Simulation summary

With HSE12, we obtain for Ag₂CaBaSeTeF₂ [Imm2] (remark: doubtful: it includes the strain energy of another functional's geometry) an E_mix (ref. Ba₂Ag₂SeTeF₂ and Ca₂Ag₂SeTeF₂, both P4mm) of 11.69 meV atom⁻¹.